{"compound": "initially bare Si(100), with buckled dimers (p(2×2)), then modified (added HCl: 0.8 per nm²)", "system": "recoil ejection of Cl from the surface, kick along the outward normal to the Cl atom, which has 1 Cl-Si bond to the surface and is outermost, 1.18 nm² cell at 0 K", "method": "DFT-r2SCAN", "d(Cl–Si) for the bond to the surface before the kick [angstrom]": 2.08, "Bader charge on the kicked Cl atom before the kick [e]": -0.76}